formula & space group & system & theory & remark & result \\
\hline
interstitial O near the interface of amorphous HfO2 on amorphous SiO2 & - & 2.2 Å into the amorphous SiO2 from interface 2, bonded to 1 O + 1 Si at charge 0, bonded to 1 Hf + 1 Si at charge -2 & TASK & one site in one model; includes a wider rearrangement of the stack; the defect moves or rebonds away from this site; not converged with the cell's size; the same calculation in HSE06 missed its lab check & U_eff (q = -1) 0.16 eV \\
amorphous indium gallium zinc oxide with an atomic ratio of In:Ga:Zn = 1:4:1 & - & Zn atom (bonded to 5 O at 1.90 to 2.43 Å), melt-quench model no. 2, without defects & r2SCAN meta-GGA & such values missed their lab check; a learned potential made the glass & ⁶⁷Zn quadrupole coupling constant (C_Q) -8.0 MHz; electric field gradient asymmetry parameter 0.25 \\
scandium trialuminide (Al₃Sc) & Pm3̄m & free-standing 0.71 nm thick (111) film, 3-atomic-layer slab, ordered N adsorption on the top side at a coverage of 3.5 × 10¹⁴ atoms/cm² & r2SCAN meta-GGA & - & N height above the topmost atom of the film 0.70 angstrom; minimum distance between adsorbed N and its nearest Al neighbor 1.82 angstrom; minimum distance between adsorbed N and its nearest Sc neighbor 1.97 angstrom \\
a-HfO₂ (6.7 OH/nm²) & - & bis(ethylcyclopentadienyl)ruthenium adsorbed on a full inhibitor layer of ethanol (bound by EtOH + OH* → C2H5O* + H2O; 5.9 per nm²), A = 1.19 nm² per cell & transition-state theory on ωB97M-V//r²SCAN+rVV10 & not checked against measurements; one patch of a glass that a learned potential made; with estimated vibrations & Arrhenius activation energy Ea,des for desorption of the intact molecule, T = 250 °C 0.80 eV; log10 of the molecular desorption rate constant in s⁻¹ at 150 °C 8.6; log10 of the molecular desorption rate constant in s⁻¹ at 250 °C 10.5; log10 of the molecular desorption rate constant in s⁻¹ at 350 °C 11.7 \\
reaction CHCHC* → C₂H₂* + C* on Si-terminated C54-TiSi₂(111) & - & - & harmonic transition-state theory on RPBE//rev-vdW-DF2 & the saddle has no imaginary mode on a rigid slab & log10 k_fwd (s⁻¹) at 200 °C 0.5; log10 k_fwd (s⁻¹) at 300 °C 2.7; log10 k_fwd (s⁻¹) at 400 °C 4.3 \\
monoclinic (P21/c) HfO2 with Y on 6.25% of the cation sites, compensating vacancies on 1.56% of the O sites and uncompensated vacancies on 3.12% of the O sites & - & stress-free, one quasi-random Hf30Y2O61 cell & DFT-LDA & not checked against measurements & mean strain-clamped static permittivity, electronic plus ionic 17.9; mean electronic dielectric constant 5.41; minimum principal value of the static relative permittivity tensor at fixed strain 14.9; intermediate principal static κ at fixed strain 18.6; maximum principal static dielectric constant, strain-clamped 20.0 \\
amorphous indium gallium zinc oxide with an atomic ratio of In:Ga:Zn = 1:1:2 & - & O atom (bonded to 2 Ga and 1 Zn; 3.75 Å from the defect) at an O vacancy holding one H (charge -1; as H on metal; the missing O was bonded to 2 Ga and 1 Zn; nearest metals Ga at 1.6 Å, Zn at 2.0 Å, In at 3.0 Å, Zn at 3.2 Å and Zn at 3.4 Å) & HSE06 on r²SCAN geometries & such values missed their lab check; a learned potential made the glass; it may ionize in a larger cell; metals trap two of the electrons, and in HSE06 such forms are almost never as stable as charge +1; includes a lasting rearrangement of the glass; the sign means little, as η is near 1 & electric quadrupole coupling constant C_Q of the O-17 nucleus 5.37 MHz \\
gas-phase reaction SnH2(PH3) → SnH2 + PH3 & - & - & CCSD(T)//PBE0-D3(BJ) & not checked against measurements & BDE_298 58.5 kJ mol⁻¹ \\